DFT results

[r2SCAN] WMo2CrN4 [P-6m2], (11-20) surface, 4.2 Å film: average nearest-neighbor distance = 2.006 Å, film thickness t from the outermost nuclear positions = 2.707 Å, minimum interatomic distance = 1.934 Å
[BEEF-vdW] lead tin selenide Pb3SnSe4 [I4/mmm], (100) slab, 6.1 Å film (remark: doubtful: it includes the strain energy of another functional's geometry): surface energy σ = 0.18 J/m^2
[mBEEF] Y4N2S2Se [C2/m]: direction-averaged hole mass mh (harmonic mean) = 0.634 m₀
[rVV10] Sn3PtS3Se5 [P3m1], Bi_{Sn} (site 2 of 3), 1 in 9: energy of substitution = 0.56 eV
[BEEF-vdW] Ca-Mg-Cu-Ga compound Ca2MgCu4Ga3 [C222], Li_{Cu} (site 2 of 3), 1 in 12: DOS within ~0.4 eV of EF = 0.495 states/eV per atom
[r2SCAN] Ru-Ag-Sn compound RuAgSn4 [Fmmm], As_{Sn}, 1 in 16: cell length a = 9.438 Å, b = 9.422 Å, c lattice constant = 11.45 Å, average distance from the impurity site to the 13 nearest atoms = 3.168 Å, relative change in volume per atom = -0.914 %
[PBEsol] hexagonal GeO2, (10-11) slab, 3.4 Å film: E_vac − E_CBM = 6.08 eV
[PBEsol] matlockite-type CaHCl, Y_{Ca}, 1 in 8 (remark: doubtful: the moment doesn't fit the electron count, so bands are partly filled on this k-mesh): total spin moment ms of the cell = 0.778 Bohr magnetons, largest local spin magnetic moment μ_spin = 0.154 Bohr magnetons
[r2SCAN] Zr2Ru3In [P4/mmm]: cell length a = 3.258 Å, c lattice constant = 9.624 Å
[HSE06] RbLiSnBr5Cl [P1]: ΔHf = -1.31 eV per atom
[PBEsol] zirconium telluride Zr3Te [P4/mmm], S_{Te}, 1 in 8: DOS within ~0.4 eV of EF = 0.909 states/eV per atom
[BLYP+D3] SnGe2SiO8 [Cmmm], neutral Vac_{Ge}, 24-atom cell: total spin moment ms of the cell = 3.973 Bohr magnetons, largest local spin magnetic moment μ_spin = 0.587 Bohr magnetons
[LDA] lanthanum silver copper germanide La2AgCu4Ge3 [P-4m2], Zn_{Ge} (4-fold site), 1 in 12: DOS within ~0.4 eV of EF = 0.415 states/eV per atom
[HSE06] ScGeTe [P4/nmm], (100) slab, 13.4 Å film: DOS within ~0.2 eV of EF = 0.446 states/eV per atom
[PBEsol] tungsten boride WB2 [R-3m], neutral B_{i}, 36-atom cell: DOS within ~0.4 eV of EF = 0.249 states/eV per atom
[r2SCAN+D3(BJ)-ATM] yttrium gallium fluoride YGaF6 [Fm-3m]: ΔHf = -3.67 eV per atom